Simulation summary

| compound | space group | theory | result |
|---|---|---|---|
| Mg3V2O8 | Cmce | derived from HSE06, and from the study of self-trapping (r2SCAN, with the carrier's self-interaction removed), with any spin-orbit correction | calculated band gap, with any spin-orbit shift, less the depth of the self-trapped hole's level 3.26 eV |
| Rb2Zr3Te6 | C2/m | r2SCAN+rVV10 | formation energy -1.17 eV per atom |